First-principles data

Crystal	Space group	Case	Method	Remark	Highest-frequency Γ mode without LO–TO splitting [1/cm]
ordered AlP$_{0.5}$As$_{0.5}$	R3m	under uniaxial strain of -1.5% in the [11-20] direction	GFN1-xTB (tight binding)	without LO-TO splitting	395